Computed values

Within B3LYP-D4/C-PCM, the aqueous cleavage of the Si-O bond of Si(CH3)3-OSi(OH)3 (a cluster model of a silylated oxide or low-k film) by HF with H3PO4 (with 3 extra waters treated explicitly, 1 mol L⁻¹ preassembled etchant, direct pathway involving no adduct) (remark: this method missed its lab check) is found to have a Gibbs energy rise at 25 °C (between the two points that set ωB97M-V's barrier) of 97.6 kJ/mol.

Within B3LYP-D4/C-PCM, the splitting of the silicon model compound Si(OH)$_3$-SiH$_2$OH at the Si-Si bond by the OH⁻ anion in water (associative pathway, 3 additional explicit waters, etchant concentration 1 mol/L) (remark: this method missed its lab check) is found to have a Gibbs energy rise at 25 °C (between the two points that set ωB97M-V's barrier) of 58.1 kJ/mol.

Within B3LYP-D4/C-PCM, silicon–carbon bond scission by the HF$_2$⁻ ion in water for SiC or SiCO modeled as the cluster Si(OH)$_3$-CH(SiH$_3$)$_2$ (associative pathway, 3 additional explicit waters, etchant concentration 1 mol/L) (remark: this method missed its lab check) is found to have a Gibbs energy rise at 25 °C (between the two points that set ωB97M-V's barrier) of 135.4 kJ/mol.

the aqueous cleavage of the In-O bond of In(OH)2(H2O)-OIn(OH)2(H2O) (a cluster model of In2O3) by acid hydrolysis with H3O⁺ (3 further explicit waters, etchant at 1 mol/L, hydrolysis) was studied in B3LYP-D4/C-PCM (remark: this method missed its lab check; the metal has fewer neighbors than in many solids, so may react far more easily than its film; the metal may hold too few waters; ωB97M-V's barriers on metals are below measured ones; forms with a further bridge, which can be much lower, were left out), where its Gibbs energy rise at 25 °C (between the two points that set ωB97M-V's barrier) equals 44.4 kJ/mol.